Simulation summary

GGA-PBE run on beta-NiZn in Pm-3m, using the NiAl cell parameters finished: electronic DOS in a window of about ±0.2 eV centered on the Fermi energy = 0.590 states/eV per atom, avg. Fermi velocity v_F = 4.529 10⁵ m/s, largest on-site spin moment = 0.000 μB
LDA run on MgLi2In in Fm-3m finished: electronic DOS in a window of about ±0.2 eV centered on the Fermi energy = 0.289 states/eV per atom, avg. Fermi velocity v_F = 10.16 10⁵ m/s
LDA run on fcc Au finished: electronic DOS in a window of about ±0.2 eV centered on the Fermi energy = 0.286 states/eV per atom, avg. Fermi velocity v_F = 13.29 10⁵ m/s, unscreened plasma energy averaged over polarisation directions = 8.921 eV, ρ_0λ averaged over transport directions = 8.351 10⁻¹⁶ Ω m², modulus of rigidity (Hill average) = 30.46 GPa, Hill-averaged Young's modulus = 86.78 GPa [expt.: plasma energy 9.03 eV, shear modulus 27.8 GPa (298 K), Young's modulus 80 GPa (fcc, 293 K)]
revTPSS run on collapsed tetragonal CaFe2As2 finished: electronic DOS in a window of about ±0.2 eV centered on the Fermi energy = 0.472 states/eV per atom